Computed values

At the PBEsol level, BaCu2SnGe (I4mm) (biaxially strained by +2.4% in the (001) plane, cell otherwise fixed) shows a mean density of states in a window of roughly ±0.2 eV centred on EF of 0.426 states/eV per atom, a strain energy Es of 11.84 meV atom⁻¹ and a mean in-plane stress (negative in compression) of 3.507 GPa.
According to PBEsol, Hf2Pt3Cu3 (Pmmm) (at 6 GPa) has a mean density of states in a window of roughly ±0.2 eV centred on EF of 0.698 states/eV per atom.
At the r2SCAN+rVV10 level, PtMoSe4 (C2/m) shows a mean density of states in a window of roughly ±0.2 eV centred on EF of 0.511 states/eV per atom.
According to LDA, Mg2La2Sb2N (I4/mmm) has a mean density of states in a window of roughly ±0.2 eV centred on EF of 0.339 states/eV per atom.
At the LDA level, B19 WIr (+2.4% [001] uniaxial strain) shows a mean density of states in a window of roughly ±0.2 eV centred on EF of 0.676 states/eV per atom.
At the vdW-DF-cx level, SrMgGe4 (P6/mmm) (remark: doubtful) shows a mean density of states in a window of roughly ±0.2 eV centred on EF of 0.397 states/eV per atom.
At the r²SCAN level, B2 lead selenide (at 2 GPa) (remark: doubtful) shows a mean density of states in a window of roughly ±0.2 eV centred on EF of 0.331 states/eV per atom.
At the r²SCAN level, alpha-TiPd (-1.2% [100] uniaxial strain) shows a mean density of states in a window of roughly ±0.2 eV centred on EF of 1.031 states/eV per atom, a mean carrier speed at the Fermi energy of 3.201 10⁵ m/s, a strain energy Es of 0.873 meV atom⁻¹ and a uniaxial stress (tension positive) of -1.978 GPa.
At the rVV10 level, Cd3LaZr2 (P4/mmm) shows a mean density of states in a window of roughly ±0.2 eV centred on EF of 1.074 states/eV per atom.
Experiment gives Fe3Ga (Fm-3m) an ordered moment of 2.18 μB (for Fe, 298 K, site D). According to PBEsol+SOC, D019 Fe3Ga (P6_3/mmc) (up-up-down magnetic order) has a mean density of states in a window of roughly ±0.2 eV centred on EF of 1.382 states/eV per atom, a maximum atom-resolved spin moment of 2.079 μB, a largest orbital moment magnitude on any atom of 0.071 μB and an energy difference E − E(ferromagnetic start) of 197.4 meV per Fe atom.
At the LDA level, FeCoPI (Pmm2) shows a mean density of states in a window of roughly ±0.2 eV centred on EF of 0.569 states/eV per atom and a mean carrier speed at the Fermi energy of 3.022 10⁵ m/s.
At the WC level, MgTi3C (Pm-3m) shows a mean density of states in a window of roughly ±0.2 eV centred on EF of 0.595 states/eV per atom.
At the HSE06 level, Sr4Rh2Au2CN (I4/mmm) shows a mean density of states in a window of roughly ±0.2 eV centred on EF of 0.273 states/eV per atom, an isotropic shear modulus μ (Hill approximation) of 34.82 GPa, a Hill Young's modulus EH of 89.24 GPa, a C11 of 93.47 GPa, a C12 of 41.80 GPa and a C13 of 29.26 GPa.
At the HISS level, TaPd2Au (I4/mmm) shows a mean density of states in a window of roughly ±0.2 eV centred on EF of 0.498 states/eV per atom, a mean carrier speed at the Fermi energy of 4.137 10⁵ m/s, an isotropic shear modulus μ (Hill approximation) of 77.84 GPa, a Hill Young's modulus EH of 209.9 GPa, a C11 of 285.5 GPa and a C12 of 224.9 GPa.
According to r2SCAN+rVV10, NbSn (P2_13) has a mean density of states in a window of roughly ±0.2 eV centred on EF of 0.427 states/eV per atom.
According to SG4, Ca2IrNi3P4 (P-4m2) (at 4 GPa) has a mean density of states in a window of roughly ±0.2 eV centred on EF of 0.554 states/eV per atom.